Simulation summary

Compound  Symmetry  Method  Remark  Result
rhombohedral FeInO3  R3m  HSE06 hybrid DFT  -  calculated Eg 3.02 eV
monoclinic Y2AgGa  P21/m  r2SCAN meta-GGA  -  density ρ 6.05 g/cc; cohesive energy Ec 3.99 eV/atom; electronic density of states at the Fermi level N(EF) 0.521 per eV per atom
CoRuWTe6  P-1  r²SCAN+rVV10  the magnetic order is undecided  magnetic moment per atom 0.11 μ_B/atom
orthorhombic Gd2CrNiSi4  Pmmn  r2SCAN meta-GGA  -  G-modulus 72 GPa; elastic modulus (E) 178 GPa